{"compound": "CoMn2Si", "space_group": "#216", "method": "rSCAN", "magnetic moment per atom [μB/atom]": 2.08}